Within r²SCAN+rVV10, the etch step (*O)2SiF2 + HF(g) + HF(g) → (*O)SiF3 + *OH + HF(g) (HF breaking the Si-O back bond, with a second HF as the proton's relay; once the site has reacted with 1 HF) on SiO2 (amorphous, free surface OH: 1.4 nm⁻²) (attack on the 1.60 Å bond of the Si with pre-reaction bonds to F (1.58, 1.58 Å) and O (1.59, 1.60 Å), in a cell of 1.45 nm²) (remark: this method missed its lab check on barriers; one patch of a glass that a learned potential made; one site of one small amorphous model; the surface is metastable, as it has a lower form) is found to have a TS energy relative to isolated reactants of -0.36 eV and a ΔE‡_rev (adsorbed products → TS) of 0.58 eV.